We ran PBE on germanium-site antimony (site 2 of 5) in SnGe₄ (I4̄m2) (12.5% Sb doping) and found that its density of states within about 0.4 eV of the Fermi level is 0.285 states/eV per atom.